DFT results

A free-standing 0.63 nm thick (110) film of RhAl (Pm-3m) (3 atomic layers, 300 K, current along [1-10]) was studied in RPBE on rescaled r2SCAN geometries (remark: not checked against measurements), where its ballistic conductance per unit width G/W equals 5.47 G₀/nm, its ballistic conductance per unit cross-sectional area equals 0.662 ×10¹⁵ S/m², its specific ballistic conductance (G/A) divided by its bulk value equals 1.58 and its electrical conductivity normalized to the bulk value for the same constant relaxation time equals 1.15.
Within PBEsol + non-self-consistent spin-orbit coupling on rescaled r2SCAN geometries, a free-standing 1.1 nm thick (11-20) film of Os (P63/mmc) (8 atomic layers, 300 K, current along [0001]) (remark: not checked against measurements; the relaxation wasn't fully converged; functionals differ widely on its moments) is found to have a Sharvin conductance per unit width with EF shifted by -0.2 eV of 10.9 G₀/nm, a Sharvin conductance per unit width with EF shifted by -0.1 eV of 10.1 G₀/nm, a Sharvin conductance per unit width with EF shifted by +0.1 eV of 10.4 G₀/nm and a Sharvin conductance per unit width with EF shifted by +0.2 eV of 11.0 G₀/nm.
Within PBEsol on rescaled r2SCAN geometries, an isolated 1.81 nm thick (111) slab of tantalum (Im-3m, #229) (at 300 K, for charge transport in the [10-1] direction in a slab of 19 atomic planes) (remark: not checked against measurements; functionals differ widely on its moments) is found to have a Sharvin conductance per unit width with EF shifted by -0.2 eV of 17.0 G₀/nm, a Sharvin conductance per unit width with EF shifted by -0.1 eV of 16.8 G₀/nm, a Sharvin conductance per unit width with EF shifted by +0.1 eV of 15.3 G₀/nm and a Sharvin conductance per unit width with EF shifted by +0.2 eV of 14.4 G₀/nm.
An isolated 1.7 nm thick (001) slab of titanium disilicide (Fddd, #70) (slab of 8 atomic planes at 300 K, current flow parallel to [1-10], indexed with a shortest and c longest) was studied in PBEsol on rescaled r2SCAN geometries (remark: not checked against measurements), where its Sharvin conductance per unit width with EF shifted by -0.2 eV equals 10.1 G₀/nm, its Sharvin conductance per unit width with EF shifted by -0.1 eV equals 10.1 G₀/nm, its Sharvin conductance per unit width with EF shifted by +0.1 eV equals 11.8 G₀/nm and its Sharvin conductance per unit width with EF shifted by +0.2 eV equals 13.0 G₀/nm.
An isolated 1.68 nm thick (10-10) slab of molybdenum phosphide (P-6m2, #187) (12 atomic layers thick, inequivalent surfaces, P termination on top, current in the [1-210] direction at 300 K) was studied in PBEsol on rescaled r2SCAN geometries (remark: not checked against measurements), where its ballistic conductance per unit width G/W equals 11.4 G₀/nm, its ballistic conductance per unit cross-sectional area equals 0.528 ×10¹⁵ S/m², its specific ballistic conductance (G/A) divided by its bulk value equals 0.840 and its electrical conductivity normalized to the bulk value for the same constant relaxation time equals 0.601.
Within RPBE on rescaled PBEsol geometries, an isolated 0.2 nm thick (111) slab of cobalt (Fm-3m, #225) (thickness 1 ML, temperature 300 K, current direction [10-1]) (remark: not checked against measurements) is found to have a ballistic conductance per unit width G/W of 7.89 G₀/nm, a ballistic conductance per unit cross-sectional area of 2.98 ×10¹⁵ S/m², a specific ballistic conductance (G/A) divided by its bulk value of 1.87, an electrical conductivity normalized to the bulk value for the same constant relaxation time of 2.02 and a percentage of ballistic conductance carried by majority-spin electrons of 22 %.
Within r²SCAN, an isolated 0.75 nm thick (101) slab of copper dialuminide (I4/mcm, #140) (12-atomic-layer slab, both surfaces Al-terminated, unrelaxed spacing of 0.34 Å to the subsurface Cu layer, ordered H adlayer (4.3 atoms/nm²) on the top surface, T = 300 K, transport along [1-1-1]) (remark: not checked against measurements) is found to have a ballistic conductance per unit width G/W of 4.73 G₀/nm, a ballistic conductance per unit cross-sectional area of 0.490 ×10¹⁵ S/m², a specific ballistic conductance (G/A) divided by its bulk value of 0.513, an electrical conductivity normalized to the bulk value for the same constant relaxation time of 0.274 and a ballistic conductance ratio G/G_clean (same crystallographic direction) of 0.760.
Within r²SCAN, an isolated 1.16 nm thick (100) slab of iridium (Fm-3m, #225) (slab of 6 atomic layers, ordered O adlayer (6.7 atoms/nm²) on the top surface, 300 K, transport along [011]) (remark: not checked against measurements) is found to have a ballistic conductance per unit width G/W of 18.7 G₀/nm, a ballistic conductance per unit cross-sectional area of 1.26 ×10¹⁵ S/m², a specific ballistic conductance (G/A) divided by its bulk value of 0.626, an electrical conductivity normalized to the bulk value for the same constant relaxation time of 0.397 and a ballistic conductance ratio G/G_clean (same crystallographic direction) of 0.740.
Within PBEsol on rescaled r2SCAN geometries, a free-standing 0.74 nm thick (111) film of NiAl (Pm-3m) (9 atomic layers, both faces Al-terminated, with 7.1 N atoms/nm² adsorbed in an ordered layer on the top face, 300 K, current along [1-21]) (remark: not checked against measurements) is found to have a Sharvin conductance per unit width with EF shifted by -0.2 eV of 4.90 G₀/nm, a Sharvin conductance per unit width with EF shifted by -0.1 eV of 5.53 G₀/nm, a Sharvin conductance per unit width with EF shifted by +0.1 eV of 5.23 G₀/nm and a Sharvin conductance per unit width with EF shifted by +0.2 eV of 4.57 G₀/nm.
An isolated 1.07 nm thick (100) slab of copper (Fm-3m, #225) (slab of 6 atomic layers, ordered O adlayer (7.8 atoms/nm²) on the top surface, 300 K, transport along [001]) was studied in RPBE on rescaled r2SCAN geometries (remark: not checked against measurements), where its ballistic conductance per unit width G/W equals 10.6 G₀/nm, its ballistic conductance per unit cross-sectional area equals 0.746 ×10¹⁵ S/m², its specific ballistic conductance (G/A) divided by its bulk value equals 0.710, its electrical conductivity normalized to the bulk value for the same constant relaxation time equals 0.579 and its ballistic conductance ratio G/G_clean (same crystallographic direction) equals 0.759.
An isolated 0.43 nm thick (100) slab of trimolybdenum silicide (Pm-3n, #223) (3 atomic planes, top and bottom surfaces both Mo/Si-terminated, 300 K, in-plane transport along the more conductive <100> direction) was studied in PBEsol on rescaled r2SCAN geometries (remark: not checked against measurements), where its ballistic conductance per unit width G/W equals 5.67 G₀/nm, its ballistic conductance per unit cross-sectional area equals 1.03 ×10¹⁵ S/m², its specific ballistic conductance (G/A) divided by its bulk value equals 1.27, its electrical conductivity normalized to the bulk value for the same constant relaxation time equals 0.891 and its percentage of ballistic conductance carried by majority-spin electrons equals 48 %.
Within RPBE on rescaled PBEsol geometries, an isolated 1.8 nm thick (110) slab of cobalt aluminide (Pm-3m, #221) (at 300 K, for charge transport in the [001] direction in a slab of 9 atomic planes) (remark: not checked against measurements) is found to have a ballistic conductance per unit width G/W of 12.5 G₀/nm, a ballistic conductance per unit cross-sectional area of 0.532 ×10¹⁵ S/m², a specific ballistic conductance (G/A) divided by its bulk value of 1.14 and an electrical conductivity normalized to the bulk value for the same constant relaxation time of 0.859.
An isolated 0.98 nm thick (100) slab of PtAl (P213, #198) (8-atomic-layer slab, Al/Pt termination on both sides, each cleaved 0.92 Å above the next Al/Pt layer, in-plane current along the less conductive <100> direction at 300 K) was studied in RPBE on rescaled r2SCAN geometries (remark: not checked against measurements), where its Sharvin conductance per unit width with EF shifted by -0.2 eV equals 4.92 G₀/nm, its Sharvin conductance per unit width with EF shifted by -0.1 eV equals 5.21 G₀/nm, its Sharvin conductance per unit width with EF shifted by +0.1 eV equals 5.41 G₀/nm and its Sharvin conductance per unit width with EF shifted by +0.2 eV equals 5.12 G₀/nm.
A free-standing 1.2 nm thick (110) film of TiN (Fm-3m) (8 atomic layers, 300 K, current along [001]) was studied in RPBE on rescaled r2SCAN geometries (remark: not checked against measurements), where its ballistic conductance per unit width G/W equals 15.4 G₀/nm, its ballistic conductance per unit cross-sectional area equals 0.985 ×10¹⁵ S/m², its specific ballistic conductance (G/A) divided by its bulk value equals 0.896 and its electrical conductivity normalized to the bulk value for the same constant relaxation time equals 0.660.
Within PBEsol on rescaled r2SCAN geometries, an isolated 1.49 nm thick (0001) slab of ruthenium (P63/mmc, #194) (at 300 K, for charge transport in the [1-100] direction in a slab of 7 atomic planes) (remark: not checked against measurements) is found to have a ballistic conductance per unit width G/W of 30.5 G₀/nm, a ballistic conductance per unit cross-sectional area of 1.59 ×10¹⁵ S/m², a specific ballistic conductance (G/A) divided by its bulk value of 1.13 and an electrical conductivity normalized to the bulk value for the same constant relaxation time of 0.918.
Within PBEsol on rescaled r2SCAN geometries, an isolated 0.68 nm thick (110) slab of molybdenum disilicide (I4/mmm, #139) (slab of 3 atomic layers, ordered F adlayer (5.6 atoms/nm²) on the top surface, 300 K, transport along [1-1-1]) (remark: not checked against measurements) is found to have a Sharvin conductance per unit width with EF shifted by -0.2 eV of 7.26 G₀/nm, a Sharvin conductance per unit width with EF shifted by -0.1 eV of 6.57 G₀/nm, a Sharvin conductance per unit width with EF shifted by +0.1 eV of 4.12 G₀/nm and a Sharvin conductance per unit width with EF shifted by +0.2 eV of 4.48 G₀/nm.